Computed values

When Ag2HgSiTe4 in I-42m is calculated with SevenNet-0 (machine-learned potential), the lowest optical phonon at the zone centre (negative if imaginary) is 25.26 cm⁻¹.

We ran r²SCAN on monoclinic CdSbS₂Br in #12 (+1.5% uniaxial strain along [100]) and found that its lowest optical phonon at the zone centre (negative if imaginary) is 31.15 cm⁻¹, its mean electronic relative permittivity is 7.180 and its long-wavelength refractive index (mean over directions) is 2.679.

When tetragonal ordered AlAs₀.₅Sb₀.₅ in #123 (at 1 GPa) is calculated with r²SCAN, the lowest optical phonon at the zone centre (negative if imaginary) is -62.34 cm⁻¹.

We ran SevenNet-0+D3(BJ) (machine-learned potential) on tetragonal Sc₂AlN₃ in #139 and found that its lowest optical phonon at the zone centre (negative if imaginary) is -99.41 cm⁻¹.

We ran LDA on tetragonal AlBN₂ in #115 (+2.4% shear strain between [100] and [001]) and found that its lowest optical phonon at the zone centre (negative if imaginary) is 435.2 cm⁻¹.

When hexagonal HfTaN₂ in #187 is calculated with r²SCAN, the lowest optical phonon at the zone centre (negative if imaginary) is 110.8 cm⁻¹.

When rhombohedral ordered In₀.₅Al₀.₅As₀.₅Sb₀.₅ in #160 is calculated with MACE-MPA-0 (machine-learned potential), the lowest optical phonon at the zone centre (negative if imaginary) is 40.44 cm⁻¹.

When monoclinic CrTiRu₂O₈ in #10 is calculated with PET-MAD-S 1.6 (machine-learned potential), the lowest optical phonon at the zone centre (negative if imaginary) is 121.7 cm⁻¹.

When monoclinic MoMnB₈ in #10 is calculated with PET-OMat-S (machine-learned potential), the lowest optical phonon at the zone centre (negative if imaginary) is 148.2 cm⁻¹.

We ran r²SCAN on tetragonal MoNi in #123 (+1.6% biaxial strain in the (001) plane) and found that its lowest optical phonon at the zone centre (negative if imaginary) is 178.8 cm⁻¹.

When orthorhombic W₂MoSi₆ in #21 (-1.2% biaxial strain in the (100) plane) is calculated with r²SCAN, the lowest optical phonon at the zone centre (negative if imaginary) is 165.1 cm⁻¹.

We ran AM05 on hexagonal Cs₂Zn₃N₂S in #191 and found that its lowest optical phonon at the zone centre (negative if imaginary) is -114.9 cm⁻¹.

When hexagonal ordered In₀.₅Ga₀.₅Se in #187 is calculated with PET-OMat-S+D3(BJ) (machine-learned potential), the lowest optical phonon at the zone centre (negative if imaginary) is 19.07 cm⁻¹.

We ran SevenNet-0 (machine-learned potential) on orthorhombic ordered Sn₀.₅Si₀.₅O₂ in #51 and found that its lowest optical phonon at the zone centre (negative if imaginary) is -165.8 cm⁻¹.

We ran PW91 on cubic Li₃Cd in #225 and found that its lowest optical phonon at the zone centre (negative if imaginary) is 171.8 cm⁻¹.

When orthorhombic SrHgPI in #25 is calculated with PBE+D3(BJ), the lowest optical phonon at the zone centre (negative if imaginary) is 41.99 cm⁻¹.